- InBAlN3 (P3m1): PET-MAD-S 1.6 (machine-learned potential) lowest optical phonon at the zone centre (negative if imaginary) 53.14 cm⁻¹
- rock-salt YN, +1.6% uniaxial strain along [110]: PBE lowest optical phonon at the zone centre (negative if imaginary) 140.4 cm⁻¹
- RbPF$_{6}$ (R$\bar{3}$, no. 148): r2SCAN lowest optical phonon at the zone centre (negative if imaginary) 61.66 cm⁻¹, mean electronic relative permittivity 1.887, long-wavelength refractive index (mean over directions) 1.374, birefringence (extraordinary less ordinary index) 0.012
- monoclinic AgInCl4 (C2/m), -1.5% biaxial strain in the (100) plane: PET-OMAD-S+D3(BJ) (machine-learned potential) lowest optical phonon at the zone centre (negative if imaginary) 38.99 cm⁻¹
- GeSiO$_{4}$ (Cmmm, no. 65): PET-MAD-S 1.6 (machine-learned potential) lowest optical phonon at the zone centre (negative if imaginary) 198.7 cm⁻¹
- KYS2 (R-3m), on the lattice of KBiS2: PBE lowest optical phonon at the zone centre (negative if imaginary) 85.00 cm⁻¹, mean electronic relative permittivity 4.659, long-wavelength refractive index (mean over directions) 2.158, birefringence (extraordinary less ordinary index) -0.290
- Sr3HfZr2O9 (P4/mmm): SevenNet-0 (machine-learned potential) lowest optical phonon at the zone centre (negative if imaginary) -68.41 cm⁻¹
- InAl$_{3}$N$_{4}$ (P3m1, no. 156), at 4 GPa: PBEsol lowest optical phonon at the zone centre (negative if imaginary) 91.78 cm⁻¹, mean electronic relative permittivity 5.312